Computed values

compound	space group	theory	result
intermetallic Sr2Au4ZnGa3	P-4m2	DFT-r2SCAN	field gradient Vzz (Sr) 0.85 ×10²¹ V/m²; field gradient's asymmetry (Sr) 0.86; quadrupole coupling size (Sr) 6.28 MHz; highest NQR line (Sr) 0.981 MHz; field gradient Vzz (Zn) 2.63 ×10²¹ V/m²; field gradient's asymmetry (Zn) 0.00
intermetallic Au6InSn	I4/mmm	DFT-r2SCAN	field gradient Vzz (In) -10.6 ×10²¹ V/m²; field gradient's asymmetry (In) 0.00; quadrupole coupling size (In) 197 MHz; highest NQR line (In) 32.9 MHz; field gradient Vzz (Sn) -13.8 ×10²¹ V/m²; field gradient's asymmetry (Sn) 0.00
Cu2FeZr3S8 (copper iron zirconium sulfide)	R-3m	DFT-r2SCAN	field gradient Vzz (Zr) 2.32 ×10²¹ V/m²; field gradient's asymmetry (Zr) 0.05; quadrupole coupling size (Zr) 9.87 MHz; highest NQR line (Zr) 2.96 MHz
intermetallic Y2CoPdAl4	Amm2	DFT-r2SCAN	field gradient Vzz (Co) -2.22 ×10²¹ V/m²; field gradient's asymmetry (Co) 0.49; quadrupole coupling size (Co) 22.6 MHz; highest NQR line (Co) 4.72 MHz; field gradient Vzz (Pd) 2.32 ×10²¹ V/m²; field gradient's asymmetry (Pd) 0.29
CaCu3Sn4O12	Im-3	DFT-r2SCAN	field gradient Vzz (Ca) 0.00 ×10²¹ V/m²; field gradient Vzz (Cu) -7.11 ×10²¹ V/m²; field gradient's asymmetry (Cu) 0.29; quadrupole coupling size (Cu) 37.8 MHz; highest NQR line (Cu) 19.2 MHz; field gradient Vzz (Sn) -1.14 ×10²¹ V/m²
intermetallic YMg3Cu8	R3m	DFT-r2SCAN	field gradient Vzz (Y) -2.21 ×10²¹ V/m²; field gradient's asymmetry (Y) 0.00
Ba3Te2Br	C2/m	r²SCAN+rVV10	field gradient Vzz (Br) -1.32 ×10²¹ V/m²; field gradient's asymmetry (Br) 0.01; quadrupole coupling size (Br) 9.87 MHz; highest NQR line (Br) 4.93 MHz
intermetallic TiTa2Nb6	C2/m	DFT-r2SCAN	field gradient Vzz (Ti) 0.67 ×10²¹ V/m²; field gradient's asymmetry (Ti) 0.91; quadrupole coupling size (Ti) 4.00 MHz; highest NQR line (Ti) 0.781 MHz; field gradient Vzz (Ta) 1.74 ×10²¹ V/m²; field gradient's asymmetry (Ta) 0.45
C3 N1 O3 Sc8	R-3m	DFT-r2SCAN	field gradient Vzz (C) 0.57 ×10²¹ V/m²; field gradient's asymmetry (C) 0.25; field gradient Vzz (O) -1.42 ×10²¹ V/m²; field gradient's asymmetry (O) 0.42; quadrupole coupling size (O) 0.878 MHz; highest NQR line (O) 0.255 MHz
Pd3Ag2Se2 (palladium silver selenide)	C2/m	DFT-r2SCAN	field gradient Vzz (Ag) -1.75 ×10²¹ V/m²; field gradient's asymmetry (Ag) 0.74; field gradient Vzz (Se) 9.50 ×10²¹ V/m²; field gradient's asymmetry (Se) 0.13
In2S3	R-3c	DFT-r2SCAN	field gradient Vzz (In) 2.76 ×10²¹ V/m²; field gradient's asymmetry (In) 0.00; quadrupole coupling size (In) 51.5 MHz; highest NQR line (In) 8.59 MHz; field gradient Vzz (S) -5.46 ×10²¹ V/m²; field gradient's asymmetry (S) 0.67
Bi3 La6 Se2 Te1	C2/m	r²SCAN+rVV10	field gradient Vzz (Te) -3.54 ×10²¹ V/m²; field gradient's asymmetry (Te) 0.69; field gradient Vzz (Se) -2.06 ×10²¹ V/m²; field gradient's asymmetry (Se) 0.51
Rh4PdGa3	P4/mmm	DFT-r2SCAN	field gradient Vzz (Rh) -2.43 ×10²¹ V/m²; field gradient's asymmetry (Rh) 0.04; field gradient Vzz (Pd) -3.60 ×10²¹ V/m²; field gradient's asymmetry (Pd) 0.00; quadrupole coupling size (Pd) 57.5 MHz; highest NQR line (Pd) 17.2 MHz
W2CoB2 (tungsten cobalt boride)	Immm	DFT-r2SCAN	field gradient Vzz (B) -0.49 ×10²¹ V/m²; field gradient's asymmetry (B) 0.94; quadrupole coupling size (B) 0.480 MHz; highest NQR line (B) 0.273 MHz
C1 Ga4 N3 V8	P-3m1	DFT-r2SCAN	field gradient Vzz (C) 0.13 ×10²¹ V/m²; field gradient's asymmetry (C) 0.07
CuAuS	Cmcm	DFT-r2SCAN	field gradient Vzz (Cu) -7.54 ×10²¹ V/m²; field gradient's asymmetry (Cu) 0.45; quadrupole coupling size (Cu) 40.1 MHz; highest NQR line (Cu) 20.7 MHz; field gradient Vzz (S) -4.86 ×10²¹ V/m²; field gradient's asymmetry (S) 0.56